Computed values

vdW-DF3-opt2 predicts that NiSr₂Si₃ (Pmm2) has a density of states within about 0.4 eV of the Fermi level of 0.427 states/eV per atom. OFR2 gives a v_Pt⁰ center (site 2 of 4) in Pt₇ScCa₂P₃ (I4̄m2) (simulation box of 26 atoms) a density of states within about 0.4 eV of the Fermi level of 0.349 states/eV per atom. N12 predicts that PdNi₁₁Ta₂Ca₂ (I4/mmm) has a density of states within about 0.4 eV of the Fermi level of 0.789 states/eV per atom and an energy of mixing from CaTaPd6 and CaTaNi6 in the P4/mmm structure of 37.87 meV/atom. DFT-LDA predicts that a Cd_Zn center in Zn₂Au₂Sr (I4/mmm) (dopant: Cd, 25%) has a density of states within about 0.4 eV of the Fermi level of 0.403 states/eV per atom. HSE06+D3(BJ) predicts that a Te_S⁰ center (next to 3 Hf) in ZrHf₂S₄Te₂ (P3̄m1) (simulation box of 36 atoms) has a density of states within about 0.4 eV of the Fermi level of 0.149 states/eV per atom. DFT (PBEsol) predicts that Ru₄Hf₃Ge (Pmmm) has a density of states within about 0.4 eV of the Fermi level of 0.291 states/eV per atom. r2SCAN meta-GGA gives a Ti_P⁰ center in Ti₅P₃ (P6₃/mcm) (simulation box of 32 atoms) a density of states within about 0.4 eV of the Fermi level of 0.774 states/eV per atom. r2SCAN+SOC gives ZnAuZr₂ (P4/mmm) a density of states within about 0.4 eV of the Fermi level of 0.903 states/eV per atom. GAM gives a Ge_Cu center in CuO (P4₂/mmc) (1 out of 16) (remark: doubtful) a density of states within about 0.4 eV of the Fermi level of 0.616 states/eV per atom. DFT (PBEsol) predicts that a v_La⁰ center in ZnCuLa₂Si₂ (P6̄m2) (simulation box of 24 atoms) has a density of states within about 0.4 eV of the Fermi level of 0.568 states/eV per atom. HSEsol gives an In_Au center in AuHf₂N (P6₃/mmc) (1 out of 8) a density of states within about 0.4 eV of the Fermi level of 0.291 states/eV per atom. SCAN+rVV10 gives a Hᵢ⁰ center in Ga₂Rh₃Ca (P6/mmm) (simulation box of 36 atoms) a density of states within about 0.4 eV of the Fermi level of 0.520 states/eV per atom. HSE12s gives Au12Ge (Im-3) (remark: doubtful) a density of states within about 0.4 eV of the Fermi level of 0.304 states/eV per atom. r2SCAN+SOC gives Ga3Al3N5As (P3m1) a density of states within about 0.4 eV of the Fermi level of 0.113 states/eV per atom. HSEsol predicts that a v_In⁰ center in Sn₄InSr (Immm) (simulation box of 24 atoms) has a density of states within about 0.4 eV of the Fermi level of 0.349 states/eV per atom. r2SCAN+SOC gives AuW₃ (Pm3̄n) a density of states within about 0.4 eV of the Fermi level of 0.697 states/eV per atom.